First-principles data

B3SiTa2 (Cmcm) was studied in r²SCAN, where its shear modulus of elasticity equals 203 GPa and its elastic modulus equals 488 GPa.